{"formula": "LuLaO2", "sg": "R-3m", "case": "(11-20) surface, 8.4 Å film", "xc": "r²SCAN", "average nearest-neighbor distance [Å]": 2.317, "slab thickness between the outermost nuclei [Å]": 6.947, "minimum interatomic distance [Å]": 2.162}
{"formula": "ordered GeS0.25Se0.75", "sg": "Cmc2_1", "case": "free-standing 2D crystal, 1 layer", "xc": "rev-vdW-DF2", "average nearest-neighbor distance [Å]": 2.492, "vertical height h between the lowest and highest atoms [Å]": 2.539, "unit-cell parameter a [Å]": 7.798, "cell parameter along the b axis [Å]": 8.552}
{"formula": "HfTi4MoN6(1 0 0) slab", "sg": "C2/m", "case": "13.6 Å film", "xc": "r²SCAN", "average nearest-neighbor distance [Å]": 2.062, "slab thickness between the outermost nuclei [Å]": 12.28, "minimum interatomic distance [Å]": 1.923}
{"formula": "ordered Zr0.5Ti0.5Fe(1 1 0) slab", "sg": "P4/mmm", "case": "6.4 Å film", "xc": "r²SCAN", "remark": "doubtful", "average nearest-neighbor distance [Å]": 2.605, "slab thickness between the outermost nuclei [Å]": 4.881, "minimum interatomic distance [Å]": 2.552}
{"formula": "Mg2SeTe", "sg": "P4/mmm", "case": "(110) surface, 14.3 Å film", "xc": "HSE", "average nearest-neighbor distance [Å]": 2.765, "slab thickness between the outermost nuclei [Å]": 12.12, "minimum interatomic distance [Å]": 2.587}
{"formula": "rhombohedral diarsenic tritelluride", "case": "free-standing 2D crystal, 1 layer", "xc": "HSE06+D3", "average nearest-neighbor distance [Å]": 2.828, "vertical height h between the lowest and highest atoms [Å]": 6.849, "unit-cell parameter a [Å]": 3.998}
{"formula": "Nb2Te(1 1 0) slab", "sg": "C2/m", "case": "10.2 Å film", "xc": "r²SCAN", "average nearest-neighbor distance [Å]": 2.724, "slab thickness between the outermost nuclei [Å]": 10.05, "minimum interatomic distance [Å]": 2.574}
{"formula": "La5GaSe4(1 0 0) slab", "sg": "I4/m", "case": "14.4 Å film", "xc": "r²SCAN", "average nearest-neighbor distance [Å]": 2.992, "slab thickness between the outermost nuclei [Å]": 13.76, "minimum interatomic distance [Å]": 2.884}
{"formula": "Sc2PtSn", "case": "slab cut parallel to the (110) plane, about 9 Å thick (on the ordered crystal's own axes), with Zr for the outermost Sc", "xc": "GGA-PBEsol", "average nearest-neighbor distance [Å]": 2.795, "vertical height h between the lowest and highest atoms [Å]": 7.559, "distance from a substituted site to the nearest host atom in the film [Å]": 2.791}
{"formula": "Mn5Ge", "case": "slab cut parallel to the (100) plane, about 7 Å thick, with Fe for the outermost Mn", "xc": "GGA-PBEsol", "remark": "doubtful", "average nearest-neighbor distance [Å]": 2.384, "vertical height h between the lowest and highest atoms [Å]": 5.811, "distance from a substituted site to the nearest host atom in the film [Å]": 2.329}
{"formula": "ThCuPO(1 0 0) slab", "sg": "P4/nmm", "case": "7.7 Å film", "xc": "r²SCAN", "average nearest-neighbor distance [Å]": 2.272, "slab thickness between the outermost nuclei [Å]": 6.014, "minimum interatomic distance [Å]": 2.231}
{"formula": "ordered Ga0.4Al0.6As0.6Sb0.4(1 0 0) slab", "sg": "Imm2", "case": "8.3 Å film", "xc": "HSE", "average nearest-neighbor distance [Å]": 2.503, "slab thickness between the outermost nuclei [Å]": 7.069, "minimum interatomic distance [Å]": 2.424}